* Hf2Si3C5 (Imm2): PBEsol (remark: without LO-TO splitting) highest zone-center phonon 905 cm⁻¹
* Ti5VNiPd (Pmm2, no. 25), (100) biaxial strain, ε = +4.5%: PBEsol density of states within about 0.2 eV of the Fermi level 1.236 states/eV per atom, energy relative to the unstrained cell 46.88 meV/atom, mean in-plane stress, positive in tension 10.24 GPa
* BaC2 (C2/c, no. 15): PBEsol shear modulus (Hill average) 8.15 GPa, Young's modulus (Hill average) 23.04 GPa, Poisson's ratio (Hill average) 0.413, longitudinal speed of sound in a polycrystal 3.723 km/s, transverse speed of sound in a polycrystal 1.435 km/s
* Ba3La4O9 (R3, no. 146): r2SCAN lattice constant a 6.364 Å, lattice constant c 27.07 Å, density 5.831 g/cm³, mean distance to the nearest neighbour 2.406 Å, mean distance from Ba to its 3 nearest neighbours 2.649 Å
* Ba2SH2 (I4/mmm, no. 139): PBEsol volume 22 Å³ per atom
* BeCd3Se2Te2 (Pmm2, no. 25), at the lattice parameters of BeMg3Se2Te2: r2SCAN (remark: doubtful) mean electronic relative permittivity 6.931, long-wavelength refractive index (mean over directions) 2.633
* GeB2ZrS3O3 (P1): PBE0-1/3 bulk modulus 47 GPa
* Sc4In3N7 (R3m, no. 160), -3% strain applied along the [0001] axis: r2SCAN volume 12 Å³ per atom